Calculated properties

formula, functional, remark, bond dissociation enthalpy at 298 K [kJ/mol]
the gas-phase reaction HfCl(OH)3 → HfCl(OH)2 + OH, CCSD(T)//PBE0-D3(BJ), not checked against measurements, 549.3